Computed values

P-3m1 La2O2S(0001) on P-3m1 CaMg2N2(10-11), fit 3 by r²SCAN+rVV10 -> ideal work of separation 0.986 J/m2, d_min (film–substrate) 1.97 Å, interface dipole -0.0265 eV
film of SRO (100) on boron phosphide (110) by r²SCAN+rVV10 (remark: this method failed a lab check: work of separation) -> ideal work of separation 2.61 J/m2
film of cadmium tin arsenide (101) on MgAl2C2 (0001) by r²SCAN+rVV10 -> ideal work of separation 0.831 J/m2, d_min (film–substrate) 2.17 Å, interface dipole 0.815 eV
film of LuPd (100) on sodium fluoride (100) by r²SCAN+rVV10 (remark: this method failed a lab check: work of separation) -> ideal work of separation 0.395 J/m2
film of potassium zinc fluoride (100) on tungsten disulfide (0001) by r²SCAN+rVV10 -> ideal work of separation 0.442 J/m2, d_min (film–substrate) 2.74 Å, interface dipole 0.292 eV
film of cubic tantalum nitride (100) on sodium fluoride (100) by r²SCAN+rVV10 (remark: this method failed a lab check: work of separation) -> ideal work of separation 1.45 J/m2
Pm-3n V3Sn(110) on Pm-3m KTaO3(110) by r²SCAN+rVV10 (remark: this method failed a lab check: work of separation) -> ideal work of separation 2.31 J/m2
I-42d AgAlS2(103) on R-3m Ba3As2O8(0001) by r²SCAN+rVV10 -> ideal work of separation 0.406 J/m2, d_min (film–substrate) 2.17 Å, interface dipole 1.68 eV
Zr(0001) on Sr-ended SrHfO3(101) (orthorhombic perovskite structure) by r²SCAN+rVV10 (remark: this method failed a lab check: a work of adhesion's change between two substrates) -> ideal work of separation 1.69 J/m2, W_ad (capped at 2γ_metal) 1.69 J/m2, contact angle (CA) 97.8 degrees
film of disilicon dinitride oxide (110) on antimony triiodide (01-12) by r²SCAN+rVV10 -> ideal work of separation 0.642 J/m2, d_min (film–substrate) 2.05 Å, interface dipole 0.617 eV
P-3m1 La2O3(0001) on P-3m1 Ba5Nb4O15(0001) by r²SCAN+rVV10 -> ideal work of separation 0.806 J/m2, d_min (film–substrate) 2.47 Å, interface dipole 1.44 eV
film of silver (100) on trinickel diselenide (10-11) by r²SCAN+rVV10 -> ideal work of separation 1.45 J/m2, d_min (film–substrate) 2.71 Å, work function difference (Ag minus Ni3Se2) -0.274 eV
Fm-3m BaF2(110) on P63/mmc MoTe2(0001) by r²SCAN+rVV10 -> ideal work of separation 0.240 J/m2, d_min (film–substrate) 3.45 Å, interface dipole -0.341 eV
film of indium monoselenide (0001) (P6_3/mmc) on tin selenide (100) (Pnma) by r²SCAN+rVV10 -> ideal work of separation 0.278 J/m2, d_min (film–substrate) 3.43 Å, interface dipole 0.0219 eV
film of strontium fluoride (111) on beryllium telluride (111)B, coincidence cell 2 by r²SCAN+rVV10 -> ideal work of separation 0.806 J/m2, d_min (film–substrate) 1.50 Å, interface dipole -1.26 eV
Pnma BaCO3(101) on I4/mmm Sr2TiO4(001) by r²SCAN+rVV10 -> ideal work of separation 0.638 J/m2, d_min (film–substrate) 2.51 Å, interface dipole 0.168 eV
film of beryllium silicon nitride (010) on tin dioxide (100), coincidence cell 2 by r²SCAN+rVV10 -> ideal work of separation 2.21 J/m2, d_min (film–substrate) 1.57 Å, interface dipole -0.457 eV
film of ruthenium (10-11) on Sr3P2O8 (0001), coincidence cell 2 by r²SCAN+rVV10 (remark: this method failed a lab check: work of separation) -> ideal work of separation 0.836 J/m2
tungsten (110) bonded to indium oxide (0001) (corundum type) by r²SCAN+rVV10 (remark: this method failed a lab check: a work of adhesion's change between two substrates) -> ideal work of separation 2.21 J/m2, W_ad (capped at 2γ_metal) 2.21 J/m2, contact angle (CA) 116 degrees
film of cesium (110) on YGe3 (010), coincidence cell 2 by r²SCAN+rVV10 -> ideal work of separation 0.901 J/m2, d_min (film–substrate) 3.36 Å, work function difference (Cs minus YGe3) -2.54 eV
film of titanium nitride (100) on barium hexafluorogermanate (11-20) by r²SCAN+rVV10 (remark: this method failed a lab check: work of separation) -> ideal work of separation 0.393 J/m2
film of cubic cadmium sulfide (110) on InGaP2 (100) [zincblende (110)] by r²SCAN+rVV10 -> ideal work of separation 1.50 J/m2, d_min (film–substrate) 2.35 Å, interface dipole -0.122 eV
cadmium (0001) bonded to Ta-terminated tantalum nitride (0001) (tungsten carbide type) by r²SCAN+rVV10 -> ideal work of separation 2.95 J/m2, W_ad (capped at 2γ_metal) 0.919 J/m2, contact angle (CA) 0 degrees, vertical distance across the interface 2.49 Å
film of NbAu2 (10-11) on AlGaN2 (010) [wurtzite (10-10)] by r²SCAN+rVV10 (remark: this method failed a lab check: work of separation) -> ideal work of separation 2.64 J/m2
film of rhombohedral barium titanate (11-20) on cadmium telluride (110) by r²SCAN+rVV10 -> ideal work of separation 0.400 J/m2, d_min (film–substrate) 2.20 Å, interface dipole -0.559 eV
film of aluminum fluoride (01-12) on scandium niobate (010) by r²SCAN+rVV10 -> ideal work of separation 1.13 J/m2, d_min (film–substrate) 1.89 Å, interface dipole 2.69 eV
Cd(0001) on N-ended TaN(0001) (tungsten carbide structure) by r²SCAN+rVV10 -> ideal work of separation 1.48 J/m2, W_ad (capped at 2γ_metal) 0.919 J/m2, contact angle (CA) 0 degrees, vertical distance across the interface 2.11 Å
Fm-3m TiN(100) on Fm-3m BaTe(100) by r²SCAN+rVV10 (remark: this method failed a lab check: work of separation) -> ideal work of separation 0.585 J/m2
film of tin(IV) fluoride (001) on potassium zinc fluoride (100) by r²SCAN+rVV10 -> ideal work of separation 0.347 J/m2, d_min (film–substrate) 2.22 Å, interface dipole -0.168 eV
film of ruthenium diantimonide (110) on gallium phosphide (110) by r²SCAN+rVV10 -> ideal work of separation 0.790 J/m2, d_min (film–substrate) 2.52 Å, interface dipole -0.383 eV
film of vanadium monoboride (010) on ruthenium aluminide (100), coincidence cell 2 by r²SCAN+rVV10 -> ideal work of separation 5.96 J/m2, d_min (film–substrate) 2.19 Å
film of Ti5Se4 (110) on calcium peroxide (001) by r²SCAN+rVV10 (remark: this method failed a lab check: work of separation) -> ideal work of separation 5.22 J/m2